Computed values

At the r²SCAN+U level, BaMnP2O7 (space group P2_1/c) shows a net moment of 0.00 μB/atom. According to r2SCAN, Ag as a dilute alloying solute in Mo2C (space group P-31m) (remark: it replaces Mo; with a chemical potential of -0.02 eV for the replaced atom) has a heat of solution from its element of 2.49 eV. At the r2SCAN level, the neutral V_As defect in chalcopyrite BeSiAs2 (As-rich limit) shows a unrelaxed formation energy of 3.96 eV and a change of net moment of 1 μB. At the r²SCAN+U level, the neutral V_Ti defect in CrVO4-type TiPO4 (Ti-rich limit) shows a change of net moment of 2 μB. At the r²SCAN on a learned potential's paths level, Pd migration by the vacancy mechanism in vysotskite (PdS) (space group P42/m) (charge: 2, path: the easiest that leads in all three directions) shows a migration barrier in all three directions of 1.88 eV. According to HSE06, the (S_O + W_Hf) complex in monoclinic HfO2 (remark: a level of S_O–W_Hf may be missing) has a transition level above valence band (0/-1) of 4.48 eV and a transition level below conduction band (0/-1) of 1.20 eV. According to HSE06, the (001) beta-CdP2 surface (terminated by Cd over P, from the bulk band edges) has an ionization energy of 5.01 eV. According to r2SCAN, AgCuF3 (space group P-1) has an energy of formation of -1.58 eV/atom.